Computed values

## Rb$_2$SnI$_6$O$_{18}$ in R$\bar{3}$, Mössbauer signal from 119Sn nuclei
r2SCAN results
Sn isomer shift relative to CaSnO$_3$ or SnO$_2$: -0.01 mm/s
Mössbauer quadrupole splitting of tin: 0.10 mm/s
principal component of the electric field gradient at the tin site: -1.22 ×10²¹ V/m²
EFG asymmetry parameter η at the Sn site: 0.00

## SnY$_3$S$_2$ in P$\bar{3}$m1, Mössbauer signal from 119Sn nuclei
r2SCAN results
Sn isomer shift relative to CaSnO$_3$ or SnO$_2$: 2.00 mm/s
Mössbauer quadrupole splitting of tin: 1.34 mm/s
principal component of the electric field gradient at the tin site: -16.2 ×10²¹ V/m²
EFG asymmetry parameter η at the Sn site: 0.00

## SnZr$_7$ in Fm$\bar{3}$m, Mössbauer signal from 119Sn nuclei
r2SCAN results
Sn isomer shift relative to CaSnO$_3$ or SnO$_2$: 1.50 mm/s
Mössbauer quadrupole splitting of tin: 0.00 mm/s

## SnAs3Te6 in P21/m, 119Sn Mössbauer spectrum
r²SCAN+rVV10 results
Sn isomer shift relative to CaSnO$_3$ or SnO$_2$: 2.68 mm/s
Mössbauer quadrupole splitting of tin: -0.32 mm/s
principal component of the electric field gradient at the tin site: 3.81 ×10²¹ V/m²
EFG asymmetry parameter η at the Sn site: 0.16